First-principles data

formula; symmetry; theory; calculated band gap [eV]
Au2Pt2Gd; Cmmm; DFT-r2SCAN; 0.0